We ran r2SCAN meta-GGA on AlGaMgO4 (R3m) (under 6 GPa) and found that its electron effective mass is 0.35 m0.
We ran LDA+SOC on Ge4SSe2Te (Pm) (+1% isotropic strain within the (001) plane) and found that its electron effective mass is 0.21 m0.
We ran r2SCAN meta-GGA on a sheet of InGaS2 (+1% biaxial strain in its plane) and found that its electron effective mass is 0.22 m0.
We ran GGA-PBEsol on rhombohedral LAO (under 3 GPa) and found that its electron effective mass is 0.74 m0.
When LiBiV4O12 (P-1) (under 2.5 GPa) is calculated with r2SCAN meta-GGA, the electron effective mass is 2.27 m0.
We ran r2SCAN meta-GGA on matlockite-type SrFCl (P4/nmm) and found that its electron effective mass is 0.54 m0.
When Cs2SnCdI6 (P4/m) (-0.75% isotropic strain within the (100) plane) is calculated with GGA-PBEsol (remark: doubtful), the electron effective mass is 0.36 m0.
When Sc3GaO6 (R3) is calculated with DFT-LDA, the electron effective mass is 0.78 m0.